According to harmonic transition-state theory on RPBE//rev-vdW-DF2, CH₃C(CH)CH₂(a) → CH₃CCH(a) + CH₂(a) on the copper (111) surface has a decadic logarithm of the forward rate coefficient in s⁻¹ at 200 °C of -3.1, a decadic logarithm of the forward rate coefficient in s⁻¹ at 300 °C of -0.3, a decadic logarithm of the forward rate coefficient in s⁻¹ at 400 °C of 1.7 and a 300 °C reverse rate constant per site at unit coverages, log10(k/s⁻¹) of 7.4.
At the harmonic transition-state theory on rev-vdW-DF2 level, the dissociation of adsorbed CH₃NH₂ into adsorbed CH₃NH and H on the Al/Rh-terminated RhAl(110) surface (remark: this method missed its lab check on barriers) shows a decadic logarithm of the forward rate coefficient in s⁻¹ at 200 °C of 3.5, a decadic logarithm of the forward rate coefficient in s⁻¹ at 300 °C of 5.2, a decadic logarithm of the forward rate coefficient in s⁻¹ at 400 °C of 6.3, a 300 °C reverse rate constant per site at unit coverages, log10(k/s⁻¹) of 3.8 and a log10 of the probability of reaction per surface impingement from the gas at 300 °C of -2.6.
According to harmonic transition-state theory on RPBE//rev-vdW-DF2, surface decomposition of SiBr₂* to SiBr* + Br* on the Si termination of tetragonal-phase MoSi₂(112) has a decadic logarithm of the forward rate coefficient in s⁻¹ at 200 °C of 10.5, a decadic logarithm of the forward rate coefficient in s⁻¹ at 300 °C of 10.8, a decadic logarithm of the forward rate coefficient in s⁻¹ at 400 °C of 11.0 and a log10 of the probability of reaction per surface impingement from the gas at 300 °C of 0.0.
At the harmonic transition-state theory on optB88-vdW//rev-vdW-DF2 level, the reaction Mo(cyclo[C(CHCH3)CHCHCHCH])* → Mo* + cyclo[C(CHCH3)CHCHCHCH]* on Mo(110) (remark: the same calculation in rev-vdW-DF2 missed its lab check on barriers; the barrier may be far too high, as the path may not begin at the reactant's lowest pose) shows a decadic logarithm of the forward rate coefficient in s⁻¹ at 200 °C of 10.2, a decadic logarithm of the forward rate coefficient in s⁻¹ at 300 °C of 10.7, a decadic logarithm of the forward rate coefficient in s⁻¹ at 400 °C of 11.1 and a 300 °C reverse rate constant per site at unit coverages, log10(k/s⁻¹) of 9.4.
At the harmonic transition-state theory on r2SCAN+rVV10//rev-vdW-DF2 level, the decomposition step of surface-bound cyclic CH₂CH₂CH₂CH₂CH₂ to cyclic CH₂CH₂CH₂CH₂CH plus adsorbed H on Ir(111) (remark: the same calculation in rev-vdW-DF2 missed its lab check on barriers) shows a decadic logarithm of the forward rate coefficient in s⁻¹ at 200 °C of 7.7, a decadic logarithm of the forward rate coefficient in s⁻¹ at 300 °C of 8.7, a decadic logarithm of the forward rate coefficient in s⁻¹ at 400 °C of 9.4, a 300 °C reverse rate constant per site at unit coverages, log10(k/s⁻¹) of 6.4 and a log10 of the probability of reaction per surface impingement from the gas at 300 °C of -0.6.
According to harmonic transition-state theory on r2SCAN+rVV10//rev-vdW-DF2, splitting of chemisorbed AlH(CH₃) into adsorbed Al(CH₃) and a hydrogen adatom on Al-terminated θ-CuAl₂(001) (remark: the same calculation in rev-vdW-DF2 missed its lab check on barriers; the surface itself rearranges) has a decadic logarithm of the forward rate coefficient in s⁻¹ at 200 °C of 7.5, a decadic logarithm of the forward rate coefficient in s⁻¹ at 300 °C of 8.6, a decadic logarithm of the forward rate coefficient in s⁻¹ at 400 °C of 9.3 and a 300 °C reverse rate constant per site at unit coverages, log10(k/s⁻¹) of 10.4.
At the harmonic transition-state theory on RPBE//rev-vdW-DF2 level, SiH₃SiHSiH₃* → SiH₃SiH* + SiH₃* over Ni-terminated δ-Ni₂Si (100) (b < a < c) (remark: a bond is so stretched that an adsorbate may be little more than its pieces; the barrier may be too low, as DFT didn't follow the whole path; only an estimate, as no saddle converged) shows a decadic logarithm of the forward rate coefficient in s⁻¹ at 200 °C of 6.3, a decadic logarithm of the forward rate coefficient in s⁻¹ at 300 °C of 7.5 and a decadic logarithm of the forward rate coefficient in s⁻¹ at 400 °C of 8.3.
At the harmonic transition-state theory on rev-vdW-DF2 level, the surface reaction cyclo[CH₂CH₂CH₂CH₂CH]* → cyclo[CH₂CH₂CH₂CHCH]* + H* over the Al-terminated (100) plane of RuAl (remark: this method missed its lab check on barriers) shows a decadic logarithm of the forward rate coefficient in s⁻¹ at 200 °C of 2.9, a decadic logarithm of the forward rate coefficient in s⁻¹ at 300 °C of 4.7, a decadic logarithm of the forward rate coefficient in s⁻¹ at 400 °C of 6.0 and a 300 °C reverse rate constant per site at unit coverages, log10(k/s⁻¹) of 6.8.